DFT results

formula  system  method  remark  result
additional lanthanum atom in the amorphous La₂O₃ matrix  charge state q = +3, lowest-energy site per supercell, averaged over supercells  DFT (r2SCAN)  a learned potential made the glass  Bader charge of La 2.07 e; net spin moment 0 μB
amorphous In-Zn oxide (In:Zn = 1:1)  O atom (bonded to 1 In and 3 Zn; 3.25 Å from the defect) at an O vacancy holding one H (charge +1; as H on metal; the missing O was bonded to 1 In and 3 Zn; nearest metals Zn at 1.9 Å, Zn at 2.0 Å, Zn at 2.2 Å, In at 2.4 Å and Zn at 3.0 Å)  HSE06 on r2SCAN geometries  such values missed their lab check; a learned potential made the glass  quadrupole coupling C_Q of ¹⁷O -2.44 MHz